{"formula": "WS2–MoS2 alloy (40% MoS2) doped with Nb to 10^20.55 cm⁻³, grown at 1100 °C, anion share 0.85 and a hydrogen partial pressure of 10^−2 bar, with a post-growth anneal at 500 °C", "xc": "VASP (PBEsol with hybrid band edges)", "remark": "hydrogen from H2 or its compound with the anion, whichever gives it the lower chemical potential; in holes, at the solubility limit", "log10 of the doping limit per cm³": 20.53}
{"formula": "GaSb, doped with 10^20.36 cm⁻³ Zn, grown at 700 °C with anion share 0.8", "xc": "VASP (PBEsol with hybrid band edges)", "remark": "in holes, at the solubility limit", "log10 of the doping limit per cm³": 20.43}